Computed values

Na2SnGeSe4 in Pmn2_1 by r²SCAN+rVV10 -> formation energy -0.74 eV per atom
MgNiAl3 in P2_1/m by r²SCAN -> formation energy -0.30 eV per atom
Rb2CdU3S8 in R3m by r²SCAN+rVV10 -> volume 32.0 Å³ per atom
Li2AgVS4 in P-42m by r²SCAN -> r2SCAN gap without the coupling 1.53 eV